The (100) surface of Sc2ZrIn (space group No. 119) (6.5 Å thin film) was studied in DFT-r2SCAN, where its electron work function equals 3.53 eV.